DFT results

According to ωB97M-V//ωB97X-D3(BJ), the gas-phase dissociation NiCl2(thf)⁺ (in loosely held pieces) → NiCl(thf)⁺ + Cl (thf: tetrahydrofuran) (remark: not checked against measurements; DFT may falsely share the charge between the ion's pieces) has an E_diss at 0 K of 2.23 eV.

At the ωB97M-V//ωB97X-D3(BJ) level, H⁺ elimination from PHF₂⁺ in vacuum to yield PF₂ (remark: not checked against measurements) shows an E_diss at 0 K of 6.25 eV.

According to ωB97M-V//ωB97X-D3(BJ), the gas-phase dissociation InMe2(AsH3)⁻ → InMe2⁻ + AsH3 (remark: not checked against measurements) has an E_diss at 0 K of 0.14 eV.

According to ωB97M-V//ωB97X-D3(BJ), the gas-phase dissociation TiCl3(NHtBu)⁺ → TiCl2(NHtBu)⁺ (rearranged) + Cl (remark: not checked against measurements; the ion is at best metastable) has an E_diss at 0 K of 2.56 eV.